Simulation summary

Formula & Space group & Case & Method & Remark & Result \\
\hline
SiO$_2$ (amorphous, densified) & - & one Ne atom, at one cell's lowest site, centred 3.02 Å from the nearest atom of the undisturbed glass, closest contacts Ne to O 3.03 Å and Ne to O 3.05 Å, at rest & r2SCAN+rVV10 & the glass is a bond-switching model & highest harmonic normal-mode frequency of the gas species with the glass network fixed 70 cm-1; ω$_{harm}$ of the guest (2nd highest mode, fixed host) 50 cm-1; 3rd largest harmonic wavenumber of the guest species with the host immobilized 40 cm-1 \\
hexagonal InN (indium nitride) & P6$_3$mc & carbon on the indium site at the (10$\bar{1}$0) inversion domain boundary (IDB*), charge +1 & r2SCAN & - & QTAIM charge of C in the site adjacent to the fault plane 1.19 e; nearest-neighbor distance of C on the site nearest the fault plane 1.409 angstrom; Bader charge of C far from the fault 1.22 e; nearest-neighbor distance of C far from the fault 1.398 angstrom \\
gas-phase EI fragmentation pathway BH(OH)$_2$ + e⁻ → B(OH)$_2$ + H⁺ + 2e⁻ & - & - & r2SCAN-D4//ωB97X-D3(BJ) & not checked against measurements & E$_{th}$ (thermochemical, 0 K) 17.89 eV \\
gas-phase ligand exchange Si(CH3)3(N(CH3)2) + AlCl3 → SiCl(CH3)3 + Al(N(CH3)2)Cl2 & - & - & r2SCAN-D4//ωB97X-D3(BJ) & not checked against measurements & reaction enthalpy ΔH$_r$ (298 K) -6.8 kJ/mol \\